Formula  Space group  Theory  Maximum phonon frequency ω_max at the Gamma point (no NAC) [1/cm]  Wavenumber of the softest optical phonon [1/cm]  Root mean square phonon frequency ω_rms [1/cm]
Ru2ZrSc  Fm-3m  r2SCAN  260  180  184